Computed values

barium sulphite in P2₁/m was studied in PBEsol, where its mean distance from the Ba site to its 9 nearest neighbours equals 2.828 Å.